Simulation summary

## Sr2PdAl (R3m), (11-20) surface, 4.4 Å film
SG4 results
remark: doubtful: it includes the strain energy of another functional's geometry
surface energy γ: 0.66 J m-2

## Zr3MnAl3Si2 (10-10) (P-62m), 22.7 Å film
HSE06 hybrid DFT results
average DOS within approximately ±0.2 eV of the Fermi level: 0.320 states/eV per atom

## HfTe (P-6m2), (11-20) surface, 5.5 Å film
r2SCAN meta-GGA results
calculated bandgap: 0.00 eV

## V4Ru4Ir5 (I4/m), (100) surface, 9.7 Å film
HSE12s results
remark: doubtful: it includes the strain energy of another functional's geometry
surface energy γ: 3.48 J m-2

## SrMg2Bi2 (C2/m)
PBEsol+D3(BJ) results
calculated bandgap: 0.00 eV

## CaTi2Ir2 (1 0 0) (I4/mmm), 8.4 Å film
r2SCAN+SOC results
average DOS within approximately ±0.2 eV of the Fermi level: 0.810 states/eV per atom

## Pb4GeSe5 (I4)
DFT (PBEsol) results
remark: without LO-TO splitting
highest-frequency Γ mode without LO–TO splitting: 151 cm-1

## TaN (I41md), (110) surface, 17.4 Å film
DFT (PBEsol) results
calculated E_g (direct): 0.566 eV